DFT results

## third transition state in the aqueous oxidation of the Si-H bond of Si(CH3)3-H (a cluster model of hydrogen-rich SiC or SiCO) by HO2⁻, 3 further explicit waters, etchant at 1 mol/L, multistep oxidation; at this point: H-O forms and O-O breaks
ωB97M-V/SMD//B3LYP-D4 results
IAO charge on the central Si atom: 1.59 e
IAO partial charge of the leaving hydrogen atom: -0.59 e

## second intermediate in the aqueous cleavage of the Si-Si bond of SiHF-Si on an edge of a ten-atom cage cut from silicon and capped with H, as on a (100) face (a cluster model of silicon) by water (helped by NH3), 3 further explicit waters, etchant at 1 mol/L, associative path; at this point: with the bond broken and a new group on the center
ωB97M-V/SMD//B3LYP-D4 results
IAO charge on the central Si atom: 1.29 e
IAO partial charge of the leaving silicon atom: -0.38 e
Si-O Wiberg bond order (new bond): 0.77

## the second transition state in the aqueous cleavage of the Si-Si bond of SiH2(SiH3)-SiH3 (a cluster model of silicon) by water, 6 further explicit waters, in pure water, direct path with no adduct; at this point: H transfer
ωB97M-V/SMD//B3LYP-D4 results
IAO charge on the central Si atom: 0.83 e
IAO partial charge of the leaving silicon atom: -0.09 e